Calculated properties

Ti₂Ni₅Ir intermetallic in Pbam was studied in DFT-r2SCAN, where its density of electronic states at εF equals 0.54 per eV per atom.

Within DFT-r2SCAN, Sc₂MgPd₉ intermetallic in P4/mmm is found to have a density of electronic states at εF of 0.76 per eV per atom.

Ta₅RuRh₄ intermetallic in P4/mmm was studied in DFT-r2SCAN, where its density of electronic states at εF equals 0.81 per eV per atom.

the calcium scandium gallium oxide CaSc₂GaO in P4/mmm was studied in DFT-r2SCAN, where its density of electronic states at εF equals 0.45 per eV per atom.

CoPt intermetallic in C2/m was studied in DFT-r2SCAN, where its density of electronic states at εF equals 0.74 per eV per atom.

Within DFT-r2SCAN, PdPtZn₃ intermetallic in Cmcm is found to have a density of electronic states at εF of 0.30 per eV per atom.

Within DFT-r2SCAN, EuCdP₂O₇ in P1̄ is found to have a density of electronic states at εF of 0.19 per eV per atom.

Yb₃Pt₂Ga₉ intermetallic in Immm was studied in DFT-r2SCAN, where its density of electronic states at εF equals 0.50 per eV per atom.

Within DFT-r2SCAN, Y6Mg23As in Fm-3m is found to have a density of electronic states at εF of 0.56 per eV per atom.

FePt₇Cu₄ intermetallic in C2/m was studied in DFT-r2SCAN, where its density of electronic states at εF equals 0.53 per eV per atom.

the niobium tungsten silicide NbW₂Si₆ in C222 was studied in DFT-r2SCAN, where its density of electronic states at εF equals 0.22 per eV per atom.

Hf₂IrGa intermetallic in P2₁/m was studied in DFT-r2SCAN, where its density of electronic states at εF equals 0.37 per eV per atom.

Within r2SCAN+U, the chromium rhodium titanium oxide CrRhTiO₆ in P4₂nm is found to have a density of electronic states at εF of 0.17 per eV per atom.

Pt6Cu5 in P-1 was studied in DFT-r2SCAN, where its density of electronic states at εF equals 0.73 per eV per atom.

the calcium gallium silicide Ca₂Ga₃Si in Pmm2 was studied in DFT-r2SCAN, where its density of electronic states at εF equals 0.25 per eV per atom.

Within r2SCAN+rVV10, Hf₃SbS₈ in R3̄m is found to have a density of electronic states at εF of 0.14 per eV per atom.

the rubidium palladium hydride RbPdH₂ in Cmcm was studied in DFT-r2SCAN, where its density of electronic states at εF equals 0.14 per eV per atom.

Within DFT-r2SCAN, ThCr2Si2-type BaRu2As2 in I4/mmm is found to have a density of electronic states at εF of 0.34 per eV per atom.

Co2Pd in Pnma was studied in DFT-r2SCAN, where its density of electronic states at εF equals 0.58 per eV per atom.

Within DFT-r2SCAN, the scandium tungsten indium carbide Sc₄W₂In₃C₃ in C2/c is found to have a density of electronic states at εF of 0.31 per eV per atom.

the silver iridium oxide Ag₂IrO₄ in C2/m was studied in DFT-r2SCAN, where its density of electronic states at εF equals 0.44 per eV per atom.

Within r2SCAN+U, MnSb₃(PO₄)₄ in Pm is found to have a density of electronic states at εF of 0.15 per eV per atom.

Ti₃Pt₂In₃ intermetallic in P6̄2m was studied in DFT-r2SCAN, where its density of electronic states at εF equals 0.34 per eV per atom.

Ti₆RuBi₂ intermetallic in P6̄2m was studied in DFT-r2SCAN, where its density of electronic states at εF equals 0.71 per eV per atom.

Within DFT-r2SCAN, Zr₂GeN in P6₃/mmc is found to have a density of electronic states at εF of 0.39 per eV per atom.

the titanium iridium nitride Ti₆IrN in P1̄ was studied in DFT-r2SCAN, where its density of electronic states at εF equals 0.65 per eV per atom.

Within DFT-r2SCAN, ScMn10Si2 in Cmcm is found to have a density of electronic states at εF of 0.74 per eV per atom.

L12 TaRh₃ was studied in DFT-r2SCAN, where its density of electronic states at εF equals 0.47 per eV per atom.

the lanthanum rhodium palladium silicide La₂RhPd₃Si₄ in P4̄m2 was studied in DFT-r2SCAN, where its density of electronic states at εF equals 0.52 per eV per atom.

the strontium nickel copper phosphide Sr₃Ni₂Cu₄P₆ in Immm was studied in DFT-r2SCAN, where its density of electronic states at εF equals 0.37 per eV per atom.

Within DFT-r2SCAN, NiRh₂Ir₃ intermetallic in C2/c is found to have a density of electronic states at εF of 1.16 per eV per atom.

Within DFT-r2SCAN, the nickel aluminum arsenide Ni₁₂AlAs₃ in P4/mmm is found to have a density of electronic states at εF of 0.61 per eV per atom.